First-principles data

Crystal & Case & Functional & Remark & Result \\
\hline
OH-terminated α-cristobalite SiO2(101), 4.9 single SiOH/nm² & reaction Si-O-H* + HfCl4 → Si-O-HfCl3* + HCl (next cycle's ligand exchange; following O-H* + SiCl4 → O-SiCl3* + HCl and then O-SiCl3* + H2O → O-SiCl2(OH)* + HCl and then O-SiCl2(OH)* + H2O → O-SiCl(OH)2* + HCl and then O-SiCl(OH)2* + H2O → O-Si(OH)3* + HCl; the grafted Si is bonded to one O of the surface), 1.63 nm² cell & ωB97M-V//r2SCAN+rVV10 & r2SCAN+rVV10 missed its lab check on barriers & activation energy from the adsorbed state 1.00 eV; transition-state energy relative to the separated reactants -0.60 eV; backward barrier from the adsorbed products 0.37 eV; maximum uphill energy along the full pathway through desorption, from any state to any later one 1.00 eV \\
hydrogen-passivated silicon (110) surface & reaction SiHCl(g) + H* → SiH2Cl* (insertion in a surface bond) at a surface Si atom, 1.25 nm² cell & ωB97M-V//r2SCAN+rVV10 & not checked against measurements & activation energy from the adsorbed state 0.26 eV; transition-state energy relative to the separated reactants -0.28 eV; activation energy of the reverse reaction 1.92 eV \\